With DFT (r2SCAN), we obtain for Cu3WO6 (space group Pa-3) a bulk modulus B_0 of 131 GPa.
Calculations on SiH (space group P3̄m1) with r2SCAN+rVV10 yield a bulk modulus B_0 of 25 GPa.
With DFT (r2SCAN), we obtain for Ca2Ga2GeO7 (space group P21) a bulk modulus B_0 of 94 GPa.
Calculations on CaGeP (space group P4/nmm) with DFT (r2SCAN) yield a bulk modulus B_0 of 53 GPa.